According to HSEsol, TiMo$_{2}$Al$_{9}$ [Fmmm] has a computed band gap of 0.00 eV. According to DFT-PBEsol, wurtzite SiC (+2.4% shear strain between [11-20] and [1-100]) has a computed band gap of 2.01 eV. As measured, unstrained SiC (2H, P63mc) has a band gap of 3.3 eV (indirect). At the AM05 level, Y$_{2}$ScInN$_{4}$ [Cmmm] (at 8 GPa) shows a computed band gap of 0.72 eV. According to DFT-HSE06, Zn$_{2}$AlNO$_{2}$ [Cmc2$_{1}$] has a computed band gap of 3.27 eV. According to TASK, chalcopyrite CuBSe$_{2}$ (+0.5% biaxial strain in the (001) plane) has a computed band gap of 2.09 eV. At the r²SCAN+rVV10 level, AgNi3N [Pm-3m, no. 221] ((001) plane strained biaxially by -3%) shows a computed band gap of 0.00 eV. According to HSE06+D3(BJ), Al2Si [P-3m1] has a computed band gap of 0.00 eV. At the GW (G0W0@HSE06) level, wurtzite GaAs [P63mc] shows a computed band gap of 1.61 eV. When GaAs (F-43m) is measured, the band gap is 1.4 eV (300 K). At the BLYP level, LaGaF$_{6}$ [Fm-3m] shows a computed band gap of 6.42 eV. According to LDA (VWN), NbSnS4 [P2/m] has a computed band gap of 0.00 eV. At the DFT-HSE06 level, Ba$_{2}$Mg$_{4}$P$_{2}$SbAs [I4mm] shows a computed band gap of 1.61 eV. At the DFT-PBEsol level, Sr$_{2}$ZnCuO$_{4}$ [Amm2] shows a computed band gap of 0.00 eV.